When V on Li's site in Li7NbO6 (R3) (site 9b at 0.01 0.39 0.46, in the growth that favours it most) is calculated with r²SCAN with HSE06 band edges (remark: The perfect crystal gains by a distortion that a defect or a carrier set off in another calculation, so it is probably unstable at 0 K, and these numbers are for the undistorted form), the formation energy in the +4 charge state with the Fermi level at the valence band maximum is -10.06 eV, the formation energy in the +3 charge state with the Fermi level at the valence band maximum is -8.19 eV, the formation energy in the +2 charge state with the Fermi level at the valence band maximum is -5.75 eV, the formation energy in the +1 charge state with the Fermi level at the valence band maximum is -2.22 eV, the formation energy in the 0 charge state with the Fermi level at the valence band maximum is 1.94 eV and the formation energy in the -1 charge state with the Fermi level at the valence band maximum is 6.77 eV.